Relaxed structures from a DFT study of an As vacancy near the interface of pseudomorphic Al0.25Ga0.75As on GaAs(001)

They can include metastable forms and reference structures, such as a clean host or a free molecule. Learned potentials proposed many of the starting structures, and made any amorphous part.

A periodic cell (Al24As191Ga168, charge -2, net moment 1 μB), relaxed in HSE06:
383
Lattice="11.3359 11.3359 0 -11.3359 11.3359 0 0 0 34.0223" pbc="T T T"
As -1.412 4.249 0.686
As -4.25 7.082 0.688
As 1.419 7.081 0.688
As -7.08 9.918 0.688
As -1.413 9.918 0.691
As 4.255 9.917 0.688
As -9.915 12.746 0.682
As -4.248 12.749 0.69
As 1.418 12.749 0.691
As 7.087 12.749 0.686
As -7.078 15.584 0.687
As -1.413 15.584 0.69
As 4.254 15.587 0.688
As -4.248 18.414 0.687
As 1.418 18.416 0.688
As -1.41 21.251 0.682
Ga 0.003 2.83 2.105
Ga -2.832 5.666 2.108
Ga 2.837 5.665 2.108
Ga -5.667 8.5 2.111
Ga 0.002 8.5 2.11
Ga 5.671 8.499 2.108
Ga -8.5 11.334 2.109
Ga -2.832 11.334 2.113
Ga 2.836 11.334 2.11
Ga 8.506 11.333 2.105
Ga -5.665 14.168 2.111
Ga 0.002 14.168 2.113
Ga 5.67 14.168 2.108
Ga -2.832 17.001 2.111
Ga 2.836 17.003 2.111
Ga 0.002 19.836 2.109
As -1.417 1.417 3.528
As -4.253 4.253 3.53
As 1.416 4.251 3.528
As -7.086 7.086 3.534
As -1.418 7.085 3.53
As 4.251 7.085 3.529
As -9.921 9.921 3.531
As -4.254 9.921 3.534
As 1.415 9.921 3.531
As 7.085 9.921 3.528
As -7.086 12.753 3.531
As -1.418 12.754 3.534
As 4.251 12.754 3.53
As -4.253 15.588 3.532
As 1.415 15.59 3.534
As -1.417 18.422 3.531
Ga -2.835 2.835 4.95
Ga -0.002 0.002 4.952
Ga 2.832 2.836 4.95
Ga -5.67 5.67 4.954
Ga -0.001 5.669 4.951
Ga 5.666 5.67 4.952
Ga -8.505 8.505 4.955
Ga -2.836 8.503 4.952
Ga 2.833 8.503 4.95
Ga 8.5 8.504 4.95
Ga -5.672 11.339 4.956
Ga -0.002 11.338 4.954
Ga 5.667 11.338 4.951
Ga -2.837 14.173 4.954
Ga 2.833 14.172 4.952
Ga -0.003 17.008 4.956
As 1.411 1.423 6.37
As -1.422 4.255 6.37
As 4.245 4.257 6.37
As -4.256 7.089 6.373
As 1.412 7.09 6.369
As 7.079 7.091 6.37
As -7.093 9.926 6.377
As -1.422 9.923 6.372
As 4.246 9.924 6.369
As 9.912 9.925 6.37
As -4.257 12.76 6.374
As 1.413 12.758 6.372
As 7.081 12.758 6.37
As -1.424 15.593 6.374
As 4.247 15.592 6.373
As 1.41 18.429 6.377
Ga -0.005 2.841 7.795
Ga -2.838 5.673 7.796
Ga 2.828 5.675 7.794
Ga -5.674 8.508 7.797
Ga -0.004 8.508 7.794
Ga 5.661 8.508 7.794
Ga -8.512 11.346 7.8
Ga -2.84 11.342 7.795
Ga 2.828 11.341 7.794
Ga 8.495 11.341 7.795
Ga -5.676 14.179 7.797
Ga -0.006 14.176 7.795
Ga 5.663 14.174 7.796
Ga -2.843 17.012 7.797
Ga 2.828 17.01 7.797
Ga -0.01 19.848 7.8
As -1.426 1.426 9.212
As -4.257 4.257 9.214
As 1.408 4.262 9.212
As -7.093 7.093 9.215
As -1.423 7.093 9.212
As 4.24 7.096 9.211
As -9.937 9.937 9.22
As -4.259 9.928 9.213
As 1.409 9.927 9.212
As 7.074 9.928 9.212
As -7.097 12.768 9.216
As -1.426 12.762 9.212
As 4.243 12.759 9.212
As -4.265 15.601 9.216
As 1.408 15.594 9.213
As -1.432 18.433 9.216
Ga -2.841 2.84 10.64
Ga 2.823 2.853 10.644
Ga -5.674 5.674 10.64
Ga -0.005 5.681 10.64
Ga 5.652 5.684 10.644
Ga -8.515 8.515 10.632
Ga -2.839 8.512 10.638
Ga 2.824 8.512 10.64
Ga 8.483 8.512 10.644
Ga -5.678 11.349 10.633
Ga -0.009 11.345 10.638
Ga 5.655 11.341 10.64
Ga -2.846 14.182 10.634
Ga 2.823 14.175 10.638
Ga -0.013 17.013 10.633
Ga -0.019 0.019 10.654
As -7.1 9.934 12.045
As -4.265 12.768 12.05
As -1.432 15.601 12.049
As 1.402 18.435 12.045
As 1.402 1.445 12.065
As -1.424 4.263 12.052
As 4.229 4.278 12.065
As -4.256 7.094 12.052
As 1.405 7.101 12.057
As 7.058 7.107 12.066
As -1.426 9.93 12.054
As 4.235 9.931 12.057
As 9.891 9.934 12.065
As 1.405 12.762 12.054
As 7.073 12.759 12.052
As 4.242 15.592 12.052
Ga -0.005 2.874 13.502
Ga -2.834 5.679 13.481
Ga 2.817 5.701 13.506
Ga -5.679 8.517 13.466
Ga -0.005 8.523 13.49
Ga 5.636 8.519 13.507
Ga 2.813 11.34 13.49
Ga 8.462 11.341 13.502
Ga -8.514 11.354 13.473
Ga -2.845 11.353 13.475
Ga -5.684 14.189 13.472
Ga -0.017 14.181 13.475
Ga 5.656 14.17 13.481
Ga -2.853 17.019 13.472
Ga 2.818 17.015 13.466
Ga -0.018 19.85 13.473
As -1.425 1.425 14.884
As -4.258 4.258 14.883
As 1.389 4.313 14.938
As -7.093 7.093 14.874
As -1.423 7.099 14.895
As 4.203 7.133 14.939
As -9.927 9.926 14.883
As -4.266 9.931 14.879
As 1.402 9.934 14.912
As 7.023 9.947 14.938
As -7.104 12.776 14.888
As -1.43 12.766 14.889
As 4.236 12.759 14.895
As -4.275 15.611 14.887
As 1.405 15.602 14.879
As -1.44 18.439 14.887
Ga -0.007 0.008 16.305
Ga -2.839 2.839 16.304
Ga 2.822 2.867 16.314
Ga -5.677 5.677 16.303
Ga 5.641 5.695 16.313
Ga -8.506 8.506 16.303
Ga -2.835 8.525 16.308
Ga 8.469 8.514 16.314
Ga -5.678 11.353 16.299
Ga -0.019 11.355 16.34
Ga -2.852 14.188 16.3
Ga 2.81 14.171 16.308
Ga -0.017 17.014 16.299
Ga 0.003 5.772 16.405
Ga 2.789 8.547 16.418
Ga 5.564 11.333 16.406
As 1.411 1.425 17.716
As -1.424 4.259 17.717
As 4.222 4.292 17.737
As -4.254 7.087 17.706
As 7.044 7.114 17.737
As -7.083 9.921 17.712
As -1.416 9.901 17.726
As 9.911 9.925 17.716
As -4.271 12.772 17.711
As 1.434 12.752 17.725
As 7.077 12.76 17.717
As -1.437 15.607 17.711
As 4.249 15.589 17.706
As 1.415 18.419 17.712
As 1.317 7.252 17.894
As 4.084 10.019 17.894
Ga -0.004 2.847 19.137
Ga -2.846 5.662 19.136
Ga 2.794 5.741 19.138
Ga -5.652 8.509 19.137
Ga 5.594 8.542 19.138
Ga -8.501 11.339 19.126
Ga 8.489 11.34 19.137
Ga -2.811 11.357 19.096
Ga -0.021 14.147 19.096
Ga -5.679 14.194 19.127
Ga 5.674 14.182 19.136
Ga -2.859 17.014 19.127
Ga 2.827 16.988 19.137
Ga -0.004 19.837 19.126
Ga -0.015 8.803 19.534
Ga 2.533 11.351 19.534
As -1.417 1.417 20.549
As 1.415 4.261 20.55
As -1.448 7.045 20.545
As -7.08 7.08 20.538
As -9.918 9.918 20.544
As -4.215 9.91 20.537
As 7.075 9.921 20.55
As -1.26 12.596 20.523
As -7.076 12.747 20.543
As 4.292 12.785 20.545
As 1.425 15.551 20.537
As -1.412 18.412 20.543
As -4.256 4.255 20.552
As 4.198 7.138 20.586
As -4.219 15.554 20.556
Al 0.538 10.798 21.234
Al 5.664 5.672 21.936
Ga 2.686 8.649 21.916
Al -5.641 11.316 21.934
Ga -2.727 14.063 21.898
Ga -8.5 14.169 21.948
Al 0.02 16.977 21.934
Ga -2.833 19.836 21.947
Ga -2.837 2.837 21.966
Al -5.667 5.667 21.964
Al -0.02 5.668 21.959
Ga -8.494 8.494 21.956
Ga -2.79 8.485 21.985
Al -11.335 11.335 21.957
Al 5.668 11.357 21.96
Ga 2.852 14.126 21.985
As -1.213 9.944 23.161
As 1.393 12.548 23.161
As -4.2 12.714 23.339
As -1.378 15.536 23.339
As -1.413 4.242 23.386
As -4.253 7.081 23.379
As 1.419 7.069 23.363
As -7.068 9.914 23.364
As 4.266 9.917 23.361
As -9.915 12.746 23.372
As 7.094 12.749 23.386
As -7.06 15.571 23.36
As 4.255 15.589 23.378
As -4.235 18.396 23.36
As 1.422 18.404 23.364
As -1.41 21.251 23.372
Ga -0.018 8.504 24.73
Ga -2.697 11.267 24.652
Ga 2.832 11.353 24.73
Ga 0.069 14.032 24.652
Ga 0.005 2.826 24.792
Ga -2.833 5.666 24.791
Ga 2.849 5.658 24.763
Ga -5.655 8.494 24.79
Ga 5.678 8.488 24.762
Ga -8.488 11.326 24.777
Ga 8.51 11.331 24.792
Ga -5.624 14.139 24.75
Ga 5.67 14.169 24.791
Ga -2.804 16.96 24.75
Ga 2.842 16.991 24.79
Ga 0.01 19.824 24.777
As -4.184 9.922 26.145
As 1.414 15.52 26.145
As -1.403 1.404 26.218
As -4.247 4.247 26.216
As 1.433 4.243 26.203
As -7.078 7.078 26.212
As -1.399 7.08 26.197
As 4.267 7.069 26.195
As -9.911 9.911 26.203
As 1.43 9.906 26.169
As 7.093 9.903 26.204
As -7.054 12.738 26.189
As -1.377 12.713 26.154
As 4.255 12.736 26.197
As -4.231 15.567 26.189
As -1.402 18.39 26.189
Ga -2.827 2.827 27.621
Al -5.662 5.662 27.623
Al 0.012 5.664 27.607
Ga -8.492 8.493 27.618
Ga -2.821 8.494 27.6
Ga 2.837 8.499 27.591
Al -11.322 11.323 27.62
Al -5.618 11.317 27.576
Al 0.025 11.312 27.59
Al 5.672 11.324 27.607
Ga -2.798 14.134 27.572
Ga -8.48 14.156 27.604
Ga 2.842 14.157 27.6
Al -5.651 16.987 27.599
Al 0.02 16.954 27.576
Ga -2.82 19.816 27.604
As -1.402 4.248 29.034
As -4.241 7.081 29.033
As 1.429 7.077 29.028
As -7.054 9.918 29.015
As -1.4 9.912 29.025
As 4.259 9.907 29.028
As -9.902 12.741 29.032
As -4.228 12.738 29.016
As 1.424 12.736 29.026
As 7.088 12.738 29.034
As -7.066 15.578 29.028
As -1.401 15.564 29.016
As 4.255 15.577 29.033
As -4.242 18.402 29.028
As 1.418 18.39 29.015
As -1.405 21.239 29.032
Ga 0.013 2.826 30.447
Ga -2.824 5.663 30.449
Ga 2.846 5.66 30.443
Ga -5.658 8.496 30.448
Ga 0.01 8.494 30.445
Ga 5.676 8.49 30.443
Ga -8.478 11.325 30.441
Ga -2.818 11.324 30.443
Ga 2.842 11.326 30.445
Ga 8.51 11.323 30.447
Ga -5.648 14.155 30.437
Ga 0.012 14.154 30.443
Ga 5.672 14.16 30.449
Ga -2.819 16.984 30.437
Ga 2.84 16.994 30.448
Ga 0.011 19.814 30.441
As -1.406 1.406 31.871
As -4.248 4.248 31.873
As 1.425 4.248 31.873
As -7.077 7.077 31.872
As -1.406 7.078 31.876
As 4.262 7.074 31.873
As -9.908 9.908 31.861
As -4.244 9.918 31.874
As 1.421 9.915 31.875
As 7.088 9.911 31.873
As -7.068 12.744 31.87
As -1.407 12.742 31.875
As 4.258 12.742 31.876
As -4.242 15.579 31.87
As 1.418 15.58 31.874
As -1.408 18.404 31.87
Ga -2.828 2.828 33.285
Al -5.663 5.663 33.289
Al 0.007 5.663 33.29
Ga -8.496 8.496 33.288
Ga -2.828 8.498 33.289
Ga 2.84 8.496 33.286
Al -11.325 11.325 33.281
Al -5.659 11.33 33.291
Al 0.006 11.33 33.292
Al 5.674 11.329 33.29
Ga -8.492 14.163 33.284
Ga -2.826 14.162 33.288
Ga 2.838 14.164 33.289
Al -5.659 16.995 33.287
Al 0.006 16.995 33.291
Ga -2.827 19.828 33.284

A periodic cell (Al24As191Ga168, charge -3), relaxed in HSE06:
383
Lattice="11.3359 11.3359 0 -11.3359 11.3359 0 0 0 34.0223" pbc="T T T"
As -1.41 4.248 0.685
As -4.248 7.081 0.688
As 1.421 7.08 0.686
As -7.076 9.916 0.69
As -1.411 9.916 0.689
As 4.257 9.915 0.686
As -9.912 12.744 0.683
As -4.245 12.746 0.69
As 1.42 12.747 0.689
As 7.088 12.746 0.685
As -7.076 15.582 0.685
As -1.41 15.581 0.69
As 4.255 15.584 0.688
As -4.246 18.412 0.686
As 1.42 18.412 0.69
As -1.408 21.248 0.683
Ga 0.005 2.829 2.103
Ga -2.83 5.665 2.107
Ga 2.839 5.664 2.104
Ga -5.663 8.499 2.111
Ga 0.004 8.498 2.107
Ga 5.672 8.497 2.104
Ga -8.497 11.332 2.108
Ga -2.829 11.332 2.111
Ga 2.838 11.332 2.107
Ga 8.507 11.331 2.103
Ga -5.663 14.166 2.108
Ga 0.004 14.166 2.111
Ga 5.671 14.166 2.107
Ga -2.83 16.999 2.108
Ga 2.837 16.999 2.111
Ga 0.004 19.833 2.108
As -1.417 1.417 3.525
As -4.252 4.252 3.529
As 1.416 4.252 3.526
As -7.085 7.085 3.533
As -1.417 7.085 3.529
As 4.251 7.085 3.527
As -9.92 9.92 3.529
As -4.252 9.921 3.533
As 1.416 9.92 3.53
As 7.084 9.92 3.526
As -7.084 12.753 3.53
As -1.417 12.753 3.533
As 4.251 12.753 3.529
As -4.252 15.588 3.531
As 1.415 15.588 3.533
As -1.417 18.42 3.53
Ga -0.003 0.003 4.949
Ga -2.835 2.835 4.948
Ga 2.832 2.837 4.948
Ga -0.001 5.669 4.949
Ga 5.665 5.671 4.949
Ga 2.833 8.503 4.949
Ga 8.499 8.504 4.948
Ga 5.667 11.337 4.949
Ga -5.669 5.669 4.952
Ga -8.505 8.505 4.953
Ga -2.835 8.503 4.952
Ga -5.671 11.339 4.954
Ga -0.001 11.337 4.953
Ga -2.836 14.172 4.953
Ga 2.833 14.171 4.952
Ga -0.003 17.007 4.954
As 1.409 1.426 6.366
As -1.423 4.257 6.368
As 4.243 4.259 6.367
As -4.257 7.091 6.371
As 1.411 7.091 6.368
As 7.077 7.093 6.367
As -7.094 9.927 6.373
As -1.423 9.925 6.371
As 4.245 9.925 6.368
As 9.91 9.927 6.366
As -4.258 12.761 6.372
As 1.411 12.759 6.371
As 7.079 12.759 6.368
As -1.425 15.594 6.372
As 4.245 15.593 6.371
As 1.409 18.43 6.373
Ga -0.007 2.842 7.793
Ga -2.84 5.674 7.795
Ga 2.826 5.676 7.793
Ga -5.676 8.509 7.795
Ga -0.006 8.509 7.795
Ga 5.659 8.509 7.793
Ga -8.514 11.349 7.795
Ga -2.842 11.344 7.795
Ga 2.827 11.342 7.795
Ga 8.493 11.343 7.793
Ga -5.678 14.181 7.794
Ga -0.008 14.177 7.795
Ga 5.662 14.176 7.795
Ga -2.845 17.014 7.794
Ga 2.826 17.012 7.795
Ga -0.013 19.85 7.795
As -1.429 1.429 9.208
As -4.26 4.26 9.211
As 1.405 4.264 9.209
As -7.097 7.097 9.212
As -1.427 7.096 9.21
As 4.237 7.099 9.209
As -9.941 9.941 9.211
As -4.263 9.931 9.211
As 1.405 9.931 9.211
As 7.072 9.931 9.209
As -7.101 12.771 9.21
As -1.43 12.766 9.211
As 4.24 12.763 9.21
As -4.269 15.605 9.211
As 1.405 15.599 9.211
As -1.435 18.437 9.21
Ga -0.021 0.021 10.65
Ga -2.843 2.843 10.638
Ga 2.82 2.854 10.642
Ga -5.678 5.678 10.638
Ga -0.009 5.684 10.639
Ga 5.649 5.686 10.643
Ga -8.523 8.522 10.626
Ga -2.844 8.515 10.638
Ga 2.821 8.515 10.64
Ga 8.481 8.516 10.642
Ga -0.014 11.349 10.639
Ga 5.652 11.345 10.639
Ga -5.684 11.353 10.632
Ga -2.851 14.187 10.633
Ga 2.82 14.18 10.638
Ga -0.018 17.02 10.632
As -1.429 4.265 12.049
As -4.263 7.098 12.049
As -7.11 9.94 12.039
As -4.274 12.775 12.044
As 7.07 12.764 12.049
As -1.44 15.61 12.044
As 4.238 15.599 12.049
As 1.395 18.446 12.039
As 1.397 1.447 12.06
As 4.225 4.281 12.06
As 1.4 7.105 12.054
As 7.055 7.111 12.06
As -1.433 9.936 12.052
As 4.231 9.936 12.054
As 9.889 9.938 12.06
As 1.4 12.769 12.052
Ga -0.009 2.874 13.5
Ga -2.84 5.683 13.48
Ga 2.813 5.702 13.503
Ga -5.692 8.523 13.46
Ga -0.011 8.527 13.49
Ga 5.633 8.523 13.503
Ga 2.808 11.347 13.49
Ga 8.462 11.345 13.5
Ga -8.519 11.36 13.477
Ga -2.855 11.36 13.472
Ga -5.69 14.195 13.476
Ga -0.025 14.191 13.472
Ga 5.653 14.175 13.48
Ga -2.859 17.025 13.476
Ga 2.813 17.027 13.46
Ga -0.024 19.854 13.477
As -1.428 1.428 14.883
As -4.262 4.261 14.882
As 1.384 4.312 14.93
As -7.096 7.096 14.874
As -1.432 7.104 14.889
As 4.201 7.134 14.929
As -9.931 9.931 14.884
As -4.285 9.941 14.865
As 1.395 9.941 14.905
As 7.023 9.952 14.93
As -7.111 12.784 14.891
As -1.442 12.778 14.878
As 4.232 12.768 14.89
As -4.283 15.618 14.889
As 1.395 15.621 14.865
As -1.449 18.446 14.891
Ga -0.012 0.012 16.311
Ga -2.842 2.842 16.309
Ga 2.817 2.88 16.323
Ga -5.68 5.68 16.311
Ga 5.634 5.702 16.32
Ga -8.509 8.509 16.307
Ga -2.856 8.535 16.292
Ga 8.456 8.519 16.323
Ga -5.682 11.363 16.305
Ga -0.032 11.367 16.329
Ga -2.86 14.196 16.305
Ga 2.8 14.191 16.293
Ga -0.027 17.018 16.305
Ga -0.001 5.771 16.396
Ga 2.787 8.549 16.404
Ga 5.565 11.336 16.396
As 1.408 1.43 17.719
As -1.426 4.264 17.716
As 4.208 4.311 17.748
As -4.252 7.09 17.706
As 7.024 7.127 17.748
As -7.084 9.924 17.714
As -1.454 9.922 17.691
As 9.905 9.928 17.719
As -4.276 12.781 17.717
As 1.414 12.789 17.692
As 7.072 12.762 17.716
As -1.445 15.612 17.717
As 4.246 15.588 17.706
As 1.412 18.42 17.714
As 1.315 7.247 17.868
As 4.089 10.02 17.868
Ga -0.004 2.856 19.143
Ga -2.838 5.672 19.148
Ga -5.647 8.514 19.141
Ga -8.501 11.345 19.13
Ga 8.48 11.34 19.143
Ga -2.794 11.388 19.117
Ga -0.052 14.13 19.117
Ga -5.683 14.211 19.128
Ga 5.663 14.174 19.148
Ga -2.875 17.019 19.128
Ga 2.822 16.983 19.141
Ga -0.009 19.836 19.13
Ga 2.797 5.778 19.166
Ga 5.558 8.538 19.166
Ga -0.026 8.828 19.444
Ga 2.509 11.36 19.444
As -1.42 1.42 20.549
As -4.255 4.255 20.548
As -7.079 7.079 20.536
As -1.427 7.062 20.532
As -9.92 9.919 20.544
As -4.206 9.914 20.535
As -7.075 12.753 20.544
As 4.274 12.762 20.532
As 1.422 15.542 20.535
As -1.417 18.411 20.544
As 1.413 4.271 20.553
As 4.125 7.211 20.647
As 7.065 9.922 20.553
As -1.224 12.56 20.57
As -4.243 15.579 20.565
Al 0.777 10.557 21.2
Ga 2.838 2.842 21.949
Al 5.624 5.712 21.926
Ga 8.494 8.498 21.949
Al -5.633 11.318 21.932
Ga -2.722 14.058 21.858
Al 0.018 16.969 21.932
Al -0.001 0.001 21.957
Ga -2.84 2.84 21.971
Al -5.665 5.665 21.965
Al -0.006 5.69 21.974
Ga -8.493 8.493 21.955
Ga -2.773 8.489 21.986
Ga 2.538 8.799 21.97
Al 5.647 11.342 21.974
Ga 2.847 14.109 21.986
As -1.184 9.933 23.152
As 1.403 12.52 23.153
As -4.186 12.713 23.331
As -1.377 15.522 23.331
As -1.409 4.246 23.382
As 1.449 7.042 23.396
As -4.245 7.079 23.372
As -7.064 9.914 23.361
As 4.295 9.887 23.396
As -9.913 12.748 23.371
As 7.09 12.745 23.382
As -7.055 15.571 23.366
As 4.257 15.582 23.372
As -4.235 18.391 23.366
As 1.422 18.4 23.361
As -1.412 21.249 23.371
Ga -2.678 11.249 24.63
Ga 0.087 14.015 24.63
Ga -0.013 8.475 24.726
Ga 2.861 11.35 24.726
Ga -5.613 14.134 24.739
Ga -2.798 16.949 24.739
Ga 0.006 2.829 24.792
Ga 2.846 5.636 24.784
Ga -2.829 5.665 24.792
Ga -5.647 8.491 24.784
Ga 5.7 8.491 24.784
Ga -8.485 11.326 24.773
Ga 8.507 11.33 24.792
Ga 5.671 14.165 24.792
Ga 2.845 16.983 24.784
Ga 0.01 19.821 24.773
As -4.178 9.92 26.14
As -1.367 12.704 26.143
As 1.416 15.514 26.14
As -1.401 1.401 26.217
As -4.244 4.244 26.216
As 1.436 4.223 26.225
As -7.074 7.074 26.207
As -1.399 7.07 26.209
As 4.278 7.058 26.203
As -9.908 9.908 26.201
As 1.438 9.898 26.16
As 7.113 9.9 26.225
As -7.048 12.735 26.187
As 4.266 12.735 26.209
As -4.225 15.561 26.187
As -1.399 18.384 26.187
Ga -2.824 2.825 27.619
Al -5.66 5.66 27.62
Al 0.014 5.654 27.613
Ga -8.488 8.488 27.612
Ga -2.82 8.489 27.596
Ga 2.842 8.494 27.581
Al -11.319 11.32 27.619
Al -5.613 11.31 27.569
Al 0.034 11.302 27.577
Al 5.682 11.322 27.613
Ga -8.475 14.14 27.611
Ga -2.788 14.124 27.559
Ga 2.847 14.157 27.596
Al 0.026 16.949 27.569
Al -5.644 16.98 27.601
Ga -2.804 19.811 27.611
As -1.4 4.241 29.041
As -4.241 7.078 29.035
As 1.435 7.072 29.028
As -7.05 9.913 29.014
As -1.395 9.908 29.021
As 4.264 9.901 29.028
As -9.899 12.73 29.041
As -4.221 12.733 29.012
As 1.428 12.731 29.021
As 7.095 12.736 29.041
As -7.06 15.569 29.031
As -1.397 15.558 29.012
As 4.258 15.577 29.035
As -4.233 18.396 29.031
As 1.423 18.386 29.014
As -1.393 21.235 29.041
Ga 0.016 2.82 30.449
Ga -2.823 5.66 30.448
Ga 2.85 5.655 30.439
Ga -5.656 8.493 30.447
Ga 0.014 8.49 30.439
Ga 5.681 8.486 30.439
Ga -8.474 11.316 30.443
Ga -2.812 11.32 30.436
Ga 2.847 11.322 30.439
Ga 8.516 11.32 30.449
Ga -5.641 14.148 30.434
Ga 0.017 14.148 30.436
Ga 5.676 14.159 30.448
Ga -2.812 16.977 30.434
Ga 2.843 16.992 30.447
Ga 0.02 19.81 30.443
As -1.402 1.402 31.877
As -4.246 4.246 31.876
As 1.429 4.244 31.874
As -7.075 7.075 31.875
As -1.403 7.076 31.875
As 4.266 7.07 31.873
As -9.902 9.902 31.869
As -4.24 9.915 31.872
As 1.424 9.912 31.872
As 7.092 9.907 31.874
As -7.063 12.739 31.871
As -1.403 12.739 31.872
As 4.261 12.739 31.875
As -4.237 15.574 31.87
As 1.421 15.576 31.872
As -1.403 18.399 31.871
Ga -2.825 2.825 33.284
Al -5.661 5.661 33.289
Al 0.01 5.66 33.287
Ga -8.491 8.491 33.291
Ga -2.825 8.495 33.285
Ga 2.843 8.493 33.281
Al -11.321 11.321 33.283
Al -5.655 11.326 33.29
Al 0.01 11.326 33.288
Al 5.676 11.326 33.287
Ga -8.488 14.159 33.281
Ga -2.822 14.158 33.285
Ga 2.841 14.161 33.285
Al -5.655 16.991 33.284
Al 0.01 16.991 33.29
Ga -2.823 19.824 33.282
